An arsenic substitutional on selenium (As_Se) (site 2 of 2) in Mg2SeTe (Cm) (1/12 substitution) was studied in LDA, where its M_tot per cell equals 1 μ_B and its maximum atom-resolved spin moment equals 0.529 μ_B.